First-principles data

gaseous BCl2(NH3), name: amminedichloroboron
functional: ωB97M-V//ωB97X-D3(BJ)
cation energy change on optimisation from the neutral molecule's geometry: -1.26 eV

gaseous BF2(NH2), name: aminodifluoroborane
functional: ωB97M-V//ωB97X-D3(BJ)
cation energy change on optimisation from the neutral molecule's geometry: -0.49 eV

gaseous SiCl3(OSiMe3), name: trichloro(trimethylsiloxy)silane
functional: ωB97M-V//ωB97X-D3(BJ)
cation energy change on optimisation from the neutral molecule's geometry: -0.95 eV

gaseous BCl2(Me-amd), name: dichloro(N,N'-dimethylacetamidinato)borane
functional: ωB97M-V//ωB97X-D3(BJ)
cation energy change on optimisation from the neutral molecule's geometry: -0.33 eV

gaseous GaH(OEt), name: ethoxohydridogallium
functional: ωB97M-V//ωB97X-D3(BJ)
cation energy change on optimisation from the neutral molecule's geometry: -1.18 eV
energy of the relaxed anion relative to the anion at the neutral geometry: -0.48 eV

gaseous NbO(OMe), name: methoxooxoniobium
functional: ωB97M-V//ωB97X-D3(BJ)
cation energy change on optimisation from the neutral molecule's geometry: -0.24 eV

gaseous Ga(EtCp)Me2, name: (ethylcyclopentadienyl)dimethylgallium
functional: ωB97M-V//ωB97X-D3(BJ)
ΔE_relax (cation, neutral geometry → rearranged cation geometry): -0.63 eV

gaseous Ni(EtCp)F, name: (ethylcyclopentadienyl)fluoronickel
functional: ωB97M-V//ωB97X-D3(BJ)
remark: spin-contaminated
cation energy change on optimisation from the neutral molecule's geometry: -0.26 eV

gaseous Mo(O2CH)2, name: bis(formato)molybdenum
functional: ωB97M-V//ωB97X-D3(BJ)
cation energy change on optimisation from the neutral molecule's geometry: -0.61 eV

gaseous SiH3(nBu), name: butylsilane
functional: ωB97M-V//ωB97X-D3(BJ)
cation energy change on optimisation from the neutral molecule's geometry: -0.91 eV

gaseous GeH2(NH2), name: amidodihydridogermanium
functional: ωB97M-V//ωB97X-D3(BJ)
cation energy change on optimisation from the neutral molecule's geometry: -1.03 eV
energy of the relaxed anion relative to the anion at the neutral geometry: -0.73 eV

gaseous GeFBr3, name: tribromofluorogermane
functional: ωB97M-V//ωB97X-D3(BJ)
cation energy change on optimisation from the neutral molecule's geometry: -0.60 eV
energy of the relaxed anion relative to the anion at the neutral geometry: -1.19 eV

gaseous GeH(GeH3), name: (germyl)hydridogermanium
functional: ωB97M-V//ωB97X-D3(BJ)
cation energy change on optimisation from the neutral molecule's geometry: -0.55 eV
energy of the relaxed anion relative to the anion at the neutral geometry: -0.11 eV

gaseous Al(NEtMe2), name: (ethyldimethylamine)aluminium
functional: ωB97M-V//ωB97X-D3(BJ)
cation energy change on optimisation from the neutral molecule's geometry: -0.06 eV

gaseous TaHCl3, name: trichlorohydridotantalum
functional: ωB97M-V//ωB97X-D3(BJ)
cation energy change on optimisation from the neutral molecule's geometry: -0.42 eV
energy of the relaxed anion relative to the anion at the neutral geometry: -0.27 eV

gaseous ZnMe(OPh), name: methyl(phenoxo)zinc
functional: ωB97M-V//ωB97X-D3(BJ)
cation energy change on optimisation from the neutral molecule's geometry: -0.29 eV

gaseous dmbd, name: 2,3-dimethyl-1,3-butadiene
functional: ωB97M-V//ωB97X-D3(BJ)
cation energy change on optimisation from the neutral molecule's geometry: -0.22 eV

gaseous CuF(NH2), name: amidofluorocopper
functional: ωB97M-V//ωB97X-D3(BJ)
remark: a ground state's spin is unsure
cation energy change on optimisation from the neutral molecule's geometry: -0.21 eV

gaseous TaCl2(NMe2), name: dichloro(dimethylamido)tantalum
functional: ωB97M-V//ωB97X-D3(BJ)
remark: a ground state's spin is unsure; spin-contaminated
cation energy change on optimisation from the neutral molecule's geometry: -0.11 eV
energy of the relaxed anion relative to the anion at the neutral geometry: -0.38 eV

gaseous LaS, name: lanthanum monosulfide
functional: ωB97M-V//ωB97X-D3(BJ)
cation energy change on optimisation from the neutral molecule's geometry: -0.06 eV
energy of the relaxed anion relative to the anion at the neutral geometry: -0.02 eV

gaseous Co(C2Me2)(CO)(NO), name: (2-butyne)(carbonyl)(nitrosyl)cobalt
functional: ωB97M-V//ωB97X-D3(BJ)
remark: spin-contaminated
cation energy change on optimisation from the neutral molecule's geometry: -0.38 eV
energy of the relaxed anion relative to the anion at the neutral geometry: -0.21 eV

gaseous HfCl(NH2)2, name: diamidochlorohafnium
functional: ωB97M-V//ωB97X-D3(BJ)
cation energy change on optimisation from the neutral molecule's geometry: -0.21 eV
energy of the relaxed anion relative to the anion at the neutral geometry: -0.10 eV

gaseous RuF2, name: ruthenium difluoride
functional: ωB97M-V//ωB97X-D3(BJ)
cation energy change on optimisation from the neutral molecule's geometry: -0.24 eV
energy of the relaxed anion relative to the anion at the neutral geometry: -0.10 eV

gaseous HfBr3, name: hafnium tribromide
functional: ωB97M-V//ωB97X-D3(BJ)
cation energy change on optimisation from the neutral molecule's geometry: -0.21 eV
energy of the relaxed anion relative to the anion at the neutral geometry: -0.04 eV